reaction Ir(MeCp)(cod)(g) + 37/2 H2(g) → Ir(s) + 14 CH4(g), cod: 1,5-cyclooctadiene
functional: ωB97M-V with measured sublimation enthalpies
remark: this method missed its lab check
ΔrH(298 K): -13.34 eV

the reaction 11 AlH3(N(CH3)3)(g) + RuF5(g) → RuAl6(s) + 5 AlF(g) + 11 N(CH3)3(g) + 33/2 H2(g)
functional: ωB97M-V with measured sublimation enthalpies and rev-vdW-DF2's formation energy of the solid
remark: this method missed its lab check
ΔrH(298 K): -6.25 eV

reaction Rh(CH2CHCH2)3(g) + 3/2 H2(g) → Rh(s) + 3 CH3CHCH2(g)
functional: ωB97M-V with measured sublimation enthalpies
remark: this method missed its lab check
ΔrH(298 K): -2.56 eV

reaction 3 Rh(CH2CHCH2)(CO)2(g) + 4/3 Si3H8(g) → Rh3Si4(s) + 3 CH3CHCH2(g) + 6 CO(g) + 23/6 H2(g)
functional: ωB97M(2) with measured sublimation enthalpies and rev-vdW-DF2's formation energy of the solid
remark: the same calculation in ωB97M-V missed its lab check
ΔrH(298 K): -5.54 eV

reaction 9 Cu(dmap)2(g) + 22 [Al(CH3)2Cl]2(g) → Cu9Al4(s) + 18 Al(dmap)(CH3)2(g) + 22 Al(CH3)Cl2(g) + 30 CH3(g), dmap: 1-dimethylamino-2-propoxide
functional: ωB97M-V with measured sublimation enthalpies and rev-vdW-DF2's formation energy of the solid
remark: this method missed its lab check
ΔrH(298 K): 39.92 eV

reaction [RuF5]2(g) + 14 SiH2Cl2(g) → Ru2Si3(s) + 5 SiCl2F2(g) + 6 SiHCl3(g) + 11 H2(g)
functional: ωB97M-V with measured sublimation enthalpies and rev-vdW-DF2's formation energy of the solid
remark: this method missed its lab check
ΔrH(298 K): -26.77 eV

reaction Al(CH3CH(CH2)CH3)3(g) + IrH(PF3)4(g) → IrAl(s) + 3 CH3C(CH2)CH3(g) + 4 PF3(g) + 2 H2(g)
functional: ωB97M-V with measured sublimation enthalpies and rev-vdW-DF2's formation energy of the solid
remark: this method missed its lab check
ΔrH(298 K): 2.62 eV

reaction Mo(CH2CHCHCH2)3(g) + 16/3 O3(g) → Mo(s) + CH2CHCHCH2(g) + 8 CO2(g) + 6 H2(g)
functional: ωB97M-V with measured sublimation enthalpies
remark: this method missed its lab check
ΔrH(298 K): -44.87 eV

the reaction Ru(EtCp)(dmpd)(g) + 4 H2(g) → Ru(s) + 7 C2H4(g), dmpd: 2,4-dimethylpentadienyl
functional: ωB97M(2) with measured sublimation enthalpies
remark: the same calculation in ωB97M-V missed its lab check
ΔrH(298 K): 3.00 eV

reaction WO2Cl2(g) + 5/2 Si2H6(g) → WSi2(s) + SiCl2(g) + 2 SiO(g) + 15/2 H2(g)
functional: ωB97M(2) with measured sublimation enthalpies and rev-vdW-DF2's formation energy of the solid
remark: the same calculation in ωB97M-V missed its lab check
ΔrH(298 K): 1.36 eV

deposition reaction TaF5 + 5 AlI3 → Ta + 5 AlFI2 + 5/2 I2 (solid Ta, all other species gaseous)
functional: ωB97M-V with measured sublimation enthalpies
remark: this method missed its lab check
ΔrH(298 K): 3.70 eV

the reaction 2 Rh(acac)(CO)2(g) + 9 AlH(CH3)2(g) → Rh2Al9(s) + 2 CH3CCC(CH3)O(g) + 8 C2H2(g) + 6 CO(g) + 49/2 H2(g), acac: acetylacetonate
functional: ωB97M-V with measured sublimation enthalpies and rev-vdW-DF2's formation energy of the solid
remark: this method missed its lab check
ΔrH(298 K): 22.04 eV